DFT results

formula, space group, theory, remark, highest Γ-point phonon frequency [cm-1]
Pt3NiGe2Si2, Pm, SevenNet-0 (machine-learned potential), without LO-TO splitting, 326